Within rev-vdW-DF2, the band of the symmetric Ir-O stretch of OH bonded to two Ir (one mode per cell) at the reacting site after the step H2O → OH* + H* (H2O dissociates at a bond to H) on bare Ir(111) (1.0 nm² cell) (remark: not checked against measurements; the product may have lower forms) is found to have an infrared intensity (per cell, field normal to the surface) of 4.5 km/mol.

Within r2SCAN meta-GGA, a freestanding 0.33 nm thick membrane with (101) surface orientation, made of diplatinum silicide in I4/mmm (3 atomic layers, both faces Pt-terminated and cut 0.82 Å above the next Si layer, 300 K, current along [1-1-1]) (remark: not checked against measurements) is found to have a ballistic conductance per width (Fermi level shifted by -0.2 eV) of 4.46 G₀/nm, a ballistic conductance per width (Fermi level shifted by -0.1 eV) of 4.21 G₀/nm, a ballistic conductance per width (Fermi level shifted by +0.1 eV) of 3.00 G₀/nm and a ballistic conductance per width (Fermi level shifted by +0.2 eV) of 2.43 G₀/nm.

Within r2SCAN meta-GGA, a Ga atom (bonded to 4 O; 3.89 Å from the defect) at interstitial H (charge +1; as a hydroxyl; nearest metals Ga at 2.3 Å, In at 2.6 Å, In at 2.6 Å, Ga at 2.7 Å and Ga at 2.7 Å) in amorphous indium-gallium oxide (1:2 In:Ga) (remark: not checked against measurements; a learned potential made the glass; without the cell's charged background, about 0.2 eV higher per unit of positive charge; with the core hole its sign may differ) is found to have an initial-state Ga 1s binding-energy shift (relative to its element's mean in the defect-free film) of 0.20 eV and an initial-state Ga 1s binding-energy shift (relative to the same atom without the defect) of 0.01 eV.

Al on Y's site next to a vacancy of Y in cubic Y2O3 in Ia-3 (charge -3, on the Y site with 6 O at 2.28 Å and the Y site with 6 O at 2.25 to 2.33 Å) was studied in r2SCAN meta-GGA (remark: such values missed their lab check, which had only other elements), where its initial-state Y 3d binding-energy shift from the perfect crystal (one atom 2.8 Å from the defect's centre) equals -0.58 eV, its initial-state Y 3d binding-energy shift from the perfect crystal (one atom 3.0 Å from the defect's centre) equals -0.86 eV, its initial-state Y 3d binding-energy shift from the perfect crystal (one atom 4.4 Å from the defect's centre) equals -1.20 eV, its initial-state Y 3d binding-energy shift from the perfect crystal (one atom 4.5 Å from the defect's centre) equals -0.90 eV, its initial-state Y 3d binding-energy shift from the perfect crystal (one atom 4.7 Å from the defect's centre) equals -1.00 eV and its initial-state Y 3d binding-energy shift from the perfect crystal (one atom 5.3 Å from the defect's centre) equals -0.95 eV.

Within r2SCAN meta-GGA, the Ta-vacancy pair (Ta<sub>Hf</sub>–Vac<sub>O</sub>) in ordered Hf<sub>0.5</sub>Zr<sub>0.5</sub>O<sub>2</sub> in Pc (polar orthorhombic phase, Hf and Zr in alternate (001) planes, charge +1, on the O site with 2 Hf at 2.13 to 2.25 Å and 2 Zr at 2.13 to 2.26 Å, atom: Hf with 6 O at 2.01 to 2.23 Å, 2.3 Å from the defect) is found to have a Bader charge of Hf (ground state) of 2.58 e and a change in the Bader charge of Hf (from the perfect crystal) of -0.08 e.

Within LC-ωPBE-D3(BJ)/SMD//B3LYP-D4, NH<sub>4</sub>⁺-assisted cleavage by F⁻ of the Si–Ge bond in a Si(GeH<sub>3</sub>)<sub>3</sub>-GeH<sub>3</sub> cluster representing SiGe in water (3 further explicit waters, etchant at 1 mol/L, its parts already together, associative path) (remark: this method missed its lab check) is found to have a Gibbs energy of the reactant complex relative to the separated reactants (25 °C) of 24.0 kJ/mol, a Gibbs energy of the first transition state relative to the separated reactants (Si-F forms, 25 °C) of 82.4 kJ/mol, a Gibbs energy of the first intermediate relative to the separated reactants (adduct, 25 °C) of 76.2 kJ/mol, a Gibbs energy of the second transition state relative to the separated reactants (Si-Ge breaks, 25 °C) of 115.4 kJ/mol, a Gibbs energy of the second intermediate relative to the separated reactants (with the bond broken and a new group on the center, 25 °C) of 110.0 kJ/mol and a Gibbs energy of the third transition state relative to the separated reactants (2 H transfers, 25 °C) of 137.8 kJ/mol.

The ligand transfer F* + CCl4 → Cl* + CFCl3, which hands Cl to a top Hf atom (originally bonded to 5 F and 1 O) on amorphous HfO2 with 6.7 F per nm² (1.19 nm² cell) was studied in r2SCAN+rVV10 (remark: one patch of a glass that a learned potential made; the surface is metastable, as it has a lower form), where its length of the new Cl-Hf bond in the product equals 2.35 Å.

an O vacancy with 2 F atoms added near the interface between amorphous Al<sub>2</sub>O<sub>3</sub> and β-Ga<sub>2</sub>O<sub>3</sub>(-201) (1.1 Å into the β-Ga2O3 from interface 1) was studied in HISS (remark: one site in one model; includes a wider rearrangement of the stack; involves a charge at which the stack's own anions bond to each other; the same calculation in HSE06 missed its lab check), where its transition level above valence band of β-Ga2O3 (+2/0) equals 2.83 eV.